According to r²SCAN, Hf4MnRu3 [P4/mmm] has a CIE 1976 lightness of 77, a CIE a* of 0.00, a b* (CIELAB color) of 0.00 and a CIELAB chroma C* of 0.00.

According to r²SCAN, cubic Ca2Rh2O7 [Fd-3m, No. 227] has a CIE 1976 lightness of 43, a CIE a* of 10, a b* (CIELAB color) of -18 and a CIELAB chroma C* of 20.

At the r²SCAN level, rhombohedral Y3Rh4Zn [R-3m, No. 166] shows a CIE 1976 lightness of 74, a CIE a* of 5, a b* (CIELAB color) of 8 and a CIELAB chroma C* of 9.

At the r²SCAN level, trigonal MgZn2Sb2 [P-3m1, No. 164] shows a CIE 1976 lightness of 76, a CIE a* of 1, a b* (CIELAB color) of -6 and a CIELAB chroma C* of 7.

According to r²SCAN, tetragonal Sc3Ir2Ag [P4/mmm, No. 123] has a CIE 1976 lightness of 74, a CIE a* of 5, a b* (CIELAB color) of 15 and a CIELAB chroma C* of 16.

According to r²SCAN, tetragonal HfZr3Au2 [P4mm, No. 99] has a CIE 1976 lightness of 79, a CIE a* of 3, a b* (CIELAB color) of -2 and a CIELAB chroma C* of 3.

At the r²SCAN level, Zr3P2 [Pnma] shows a CIE 1976 lightness of 74, a CIE a* of 4, a b* (CIELAB color) of 5 and a CIELAB chroma C* of 6.

According to r²SCAN, hexagonal PdNb4Se8 [P6_3/mmc, No. 194] has a CIE 1976 lightness of 67, a CIE a* of -3, a b* (CIELAB color) of -6 and a CIELAB chroma C* of 7.